- Ag2S6Ti2Zr in P-31m: DFT-r2SCAN plasma frequency 1.89 eV, rms Fermi velocity 2.43 ×10⁵ m/s, resistivity times mean free path 36.9 ×10⁻¹⁶ Ω m², lowest plasma frequency 0.35 eV, highest plasma frequency 2.30 eV, resistivity times mean free path along best axis 24.9 ×10⁻¹⁶ Ω m²
- AgTe5 in Cmcm: r²SCAN+rVV10 plasma frequency 5.43 eV, rms Fermi velocity 7.91 ×10⁵ m/s, resistivity times mean free path 14.7 ×10⁻¹⁶ Ω m², lowest plasma frequency 4.57 eV, highest plasma frequency 6.35 eV, resistivity times mean free path along best axis 13.2 ×10⁻¹⁶ Ω m²
- La5Sc in R32: DFT-r2SCAN plasma frequency 1.64 eV, rms Fermi velocity 1.84 ×10⁵ m/s, resistivity times mean free path 35.6 ×10⁻¹⁶ Ω m², lowest plasma frequency 1.46 eV, highest plasma frequency 1.72 eV, resistivity times mean free path along best axis 32.7 ×10⁻¹⁶ Ω m²
- B4LuTa in Immm: DFT-r2SCAN plasma frequency 4.52 eV, rms Fermi velocity 8.34 ×10⁵ m/s, resistivity times mean free path 20.8 ×10⁻¹⁶ Ω m², lowest plasma frequency 4.42 eV, highest plasma frequency 4.62 eV, resistivity times mean free path along best axis 19.8 ×10⁻¹⁶ Ω m²
- Sr3Ni6As4P2 in Immm: DFT-r2SCAN plasma frequency 3.28 eV, rms Fermi velocity 3.44 ×10⁵ m/s, resistivity times mean free path 17.2 ×10⁻¹⁶ Ω m², lowest plasma frequency 2.18 eV, highest plasma frequency 4.36 eV, resistivity times mean free path along best axis 9.80 ×10⁻¹⁶ Ω m²
- IrPt7 in Fm-3m: DFT-r2SCAN plasma frequency 7.01 eV, rms Fermi velocity 4.02 ×10⁵ m/s, resistivity times mean free path 4.53 ×10⁻¹⁶ Ω m²
- K2LaPaSe4 in P2/m: r²SCAN+rVV10 plasma frequency 0.87 eV, rms Fermi velocity 1.71 ×10⁵ m/s, resistivity times mean free path 122 ×10⁻¹⁶ Ω m², lowest plasma frequency 0.76 eV, highest plasma frequency 0.92 eV, resistivity times mean free path along best axis 103 ×10⁻¹⁶ Ω m²
- Ga3In2Mg8 in Cmmm: DFT-r2SCAN plasma frequency 4.72 eV, rms Fermi velocity 7.10 ×10⁵ m/s, resistivity times mean free path 16.7 ×10⁻¹⁶ Ω m², lowest plasma frequency 4.46 eV, highest plasma frequency 4.93 eV, resistivity times mean free path along best axis 15.3 ×10⁻¹⁶ Ω m²
- CMn2ScSi2Y in Cm: DFT-r2SCAN plasma frequency 2.19 eV, rms Fermi velocity 2.47 ×10⁵ m/s, resistivity times mean free path 26.8 ×10⁻¹⁶ Ω m², lowest plasma frequency 1.35 eV, highest plasma frequency 2.75 eV, resistivity times mean free path along best axis 17.1 ×10⁻¹⁶ Ω m²
- BaCuP in P-6m2: DFT-r2SCAN plasma frequency 0.64 eV, rms Fermi velocity 2.24 ×10⁵ m/s, resistivity times mean free path 311 ×10⁻¹⁶ Ω m², lowest plasma frequency 0.30 eV, highest plasma frequency 0.76 eV, resistivity times mean free path along best axis 234 ×10⁻¹⁶ Ω m²
- AgCuPt in I4mm: DFT-r2SCAN plasma frequency 7.07 eV, rms Fermi velocity 8.87 ×10⁵ m/s, resistivity times mean free path 8.87 ×10⁻¹⁶ Ω m², lowest plasma frequency 6.26 eV, highest plasma frequency 7.45 eV, resistivity times mean free path along best axis 7.75 ×10⁻¹⁶ Ω m²
- Nb14PdPt in Cmmm: DFT-r2SCAN plasma frequency 4.88 eV, rms Fermi velocity 4.16 ×10⁵ m/s, resistivity times mean free path 9.49 ×10⁻¹⁶ Ω m², lowest plasma frequency 4.04 eV, highest plasma frequency 5.51 eV, resistivity times mean free path along best axis 7.55 ×10⁻¹⁶ Ω m²
- Al2PtV in P4/mmm: DFT-r2SCAN plasma frequency 4.15 eV, rms Fermi velocity 4.97 ×10⁵ m/s, resistivity times mean free path 14.9 ×10⁻¹⁶ Ω m², lowest plasma frequency 3.56 eV, highest plasma frequency 4.42 eV, resistivity times mean free path along best axis 12.8 ×10⁻¹⁶ Ω m²
- CaY2GeC in P4/mmm: DFT-r2SCAN plasma frequency 1.53 eV, rms Fermi velocity 5.32 ×10⁵ m/s, resistivity times mean free path 113 ×10⁻¹⁶ Ω m², lowest plasma frequency 1.48 eV, highest plasma frequency 1.65 eV, resistivity times mean free path along best axis 102 ×10⁻¹⁶ Ω m²
- BiInSr in Pnma: r²SCAN+rVV10 plasma frequency 1.33 eV, rms Fermi velocity 3.60 ×10⁵ m/s, resistivity times mean free path 113 ×10⁻¹⁶ Ω m², lowest plasma frequency 1.02 eV, highest plasma frequency 1.63 eV, resistivity times mean free path along best axis 76.8 ×10⁻¹⁶ Ω m²
- Pd3SbSr in Imma: DFT-r2SCAN plasma frequency 3.45 eV, rms Fermi velocity 5.30 ×10⁵ m/s, resistivity times mean free path 23.0 ×10⁻¹⁶ Ω m², lowest plasma frequency 2.98 eV, highest plasma frequency 3.69 eV, resistivity times mean free path along best axis 19.8 ×10⁻¹⁶ Ω m²
- EuNi5 in P6/mmm: DFT-r2SCAN plasma frequency 4.03 eV, rms Fermi velocity 2.29 ×10⁵ m/s, resistivity times mean free path 10.1 ×10⁻¹⁶ Ω m², lowest plasma frequency 3.82 eV, highest plasma frequency 4.41 eV, resistivity times mean free path along best axis 8.69 ×10⁻¹⁶ Ω m²
- Mo3Mn3C in Fd-3m: DFT-r2SCAN plasma frequency 1.84 eV, rms Fermi velocity 1.84 ×10⁵ m/s, resistivity times mean free path 30.3 ×10⁻¹⁶ Ω m², spin polarisation of current -14 %
- LaPd4Se2 in P42/mnm: DFT-r2SCAN plasma frequency 2.52 eV, rms Fermi velocity 2.95 ×10⁵ m/s, resistivity times mean free path 24.6 ×10⁻¹⁶ Ω m², lowest plasma frequency 1.76 eV, highest plasma frequency 3.58 eV, resistivity times mean free path along best axis 13.3 ×10⁻¹⁶ Ω m²
- Ag3Se2Te in P21/m: r²SCAN+rVV10 plasma frequency 2.47 eV, rms Fermi velocity 3.93 ×10⁵ m/s, resistivity times mean free path 33.1 ×10⁻¹⁶ Ω m², lowest plasma frequency 1.37 eV, highest plasma frequency 3.61 eV, resistivity times mean free path along best axis 15.9 ×10⁻¹⁶ Ω m²
- Co3NiTi2 in R-3m: DFT-r2SCAN plasma frequency 3.57 eV, rms Fermi velocity 2.66 ×10⁵ m/s, resistivity times mean free path 11.5 ×10⁻¹⁶ Ω m², lowest plasma frequency 3.54 eV, highest plasma frequency 3.63 eV, resistivity times mean free path along best axis 11.0 ×10⁻¹⁶ Ω m²
- CuGa2Lu in Cmcm: DFT-r2SCAN plasma frequency 4.59 eV, rms Fermi velocity 6.09 ×10⁵ m/s, resistivity times mean free path 15.6 ×10⁻¹⁶ Ω m², lowest plasma frequency 4.31 eV, highest plasma frequency 5.12 eV, resistivity times mean free path along best axis 12.4 ×10⁻¹⁶ Ω m²
- B4Ru4Sc in I41/acd: DFT-r2SCAN plasma frequency 2.02 eV, rms Fermi velocity 1.43 ×10⁵ m/s, resistivity times mean free path 18.5 ×10⁻¹⁶ Ω m², lowest plasma frequency 1.76 eV, highest plasma frequency 2.14 eV, resistivity times mean free path along best axis 16.8 ×10⁻¹⁶ Ω m²
- ordered Sr0.5Ca0.5MgAu2 in R-3m: DFT-r2SCAN plasma frequency 5.60 eV, rms Fermi velocity 8.16 ×10⁵ m/s, resistivity times mean free path 13.5 ×10⁻¹⁶ Ω m², lowest plasma frequency 3.82 eV, highest plasma frequency 6.30 eV, resistivity times mean free path along best axis 10.9 ×10⁻¹⁶ Ω m²
- Ga2Mg4Zn in Cmcm: DFT-r2SCAN plasma frequency 5.45 eV, rms Fermi velocity 8.16 ×10⁵ m/s, resistivity times mean free path 14.5 ×10⁻¹⁶ Ω m², lowest plasma frequency 5.02 eV, highest plasma frequency 5.68 eV, resistivity times mean free path along best axis 13.6 ×10⁻¹⁶ Ω m²
- Sr8Ag2In in C2/m: DFT-r2SCAN plasma frequency 2.05 eV, rms Fermi velocity 3.15 ×10⁵ m/s, resistivity times mean free path 39.4 ×10⁻¹⁶ Ω m², lowest plasma frequency 1.76 eV, highest plasma frequency 2.22 eV, resistivity times mean free path along best axis 35.3 ×10⁻¹⁶ Ω m²
- Y2Zr4In3N3 in C2/c: DFT-r2SCAN plasma frequency 2.71 eV, rms Fermi velocity 4.07 ×10⁵ m/s, resistivity times mean free path 29.0 ×10⁻¹⁶ Ω m², lowest plasma frequency 1.47 eV, highest plasma frequency 3.33 eV, resistivity times mean free path along best axis 20.0 ×10⁻¹⁶ Ω m²
- SrLaNi2Ge4 in Amm2: DFT-r2SCAN plasma frequency 4.34 eV, rms Fermi velocity 5.75 ×10⁵ m/s, resistivity times mean free path 15.4 ×10⁻¹⁶ Ω m², lowest plasma frequency 3.09 eV, highest plasma frequency 5.07 eV, resistivity times mean free path along best axis 11.1 ×10⁻¹⁶ Ω m²
- CoSn in P63/mmc: DFT-r2SCAN plasma frequency 3.75 eV, rms Fermi velocity 4.35 ×10⁵ m/s, resistivity times mean free path 17.0 ×10⁻¹⁶ Ω m², lowest plasma frequency 2.41 eV, highest plasma frequency 4.27 eV, resistivity times mean free path along best axis 13.8 ×10⁻¹⁶ Ω m²
- P4Pd6Y in P-6m2: DFT-r2SCAN plasma frequency 3.00 eV, rms Fermi velocity 4.20 ×10⁵ m/s, resistivity times mean free path 25.1 ×10⁻¹⁶ Ω m², lowest plasma frequency 2.58 eV, highest plasma frequency 3.71 eV, resistivity times mean free path along best axis 17.2 ×10⁻¹⁶ Ω m²
- Y2Bi in Pnma: r²SCAN+rVV10 plasma frequency 1.41 eV, rms Fermi velocity 2.15 ×10⁵ m/s, resistivity times mean free path 60.0 ×10⁻¹⁶ Ω m², lowest plasma frequency 1.24 eV, highest plasma frequency 1.55 eV, resistivity times mean free path along best axis 49.6 ×10⁻¹⁶ Ω m²
- Ga2NiPt2ZnZr3 in Amm2: DFT-r2SCAN plasma frequency 3.30 eV, rms Fermi velocity 4.35 ×10⁵ m/s, resistivity times mean free path 22.7 ×10⁻¹⁶ Ω m², lowest plasma frequency 1.25 eV, highest plasma frequency 5.36 eV, resistivity times mean free path along best axis 9.54 ×10⁻¹⁶ Ω m²